Calculated properties

crystal & theory & remark & result \\
\hline
gas-phase dissociative ionization e⁻ + SbCl2(OSiMe3) → SbCl2 + OSiMe3⁺ (rearranged) + 2 e⁻ & CCSD(T)//ωB97X-D3(BJ) & not checked against measurements & thermochemical threshold energy at 0 K 10.01 eV \\
the gas-phase ligand exchange PtH(CH3)(CO)2 + BH3 → PtH2(CO)2 + BH2CH3 & r2SCAN-D4//ωB97X-D3(BJ) & not checked against measurements & reaction enthalpy at 298 K -66.3 kJ/mol \\